Formula  Space group  Method  Theoretical energy gap [eV]
Lu2SnTe4  P63/mmc  r²SCAN+rVV10  0.34
K2PdBr6  Fm-3m  PBE  0.50
Hf4CuSi4  C2/m  r2SCAN  0.00
As2S  C2/c  HSE06  1.56
RbCuThSe3  Cmcm  r2SCAN  1.98
Sc2BrCl2  C2/m  r²SCAN+rVV10  0.65
K3SbTe3  P213  HSEsol  2.43
ScCdSbTe  P3m1  HSE06  0.73